Computed values

[r2SCAN] CuIr2O6 (P321): rigidity modulus = 107 GPa, E-modulus = 280 GPa, Poisson ratio (ν) = 0.31, D_calc = 9.95 g/cm^3, bulk modulus = 246 GPa, elastic anisotropy index Aᵁ = 0.77